Calculated properties

Formula; Symmetry; Functional; Mean distance from Br to its 6 nearest neighbours [Å]
Ba4GeTeBr2; P2/m; r2SCAN; 3.559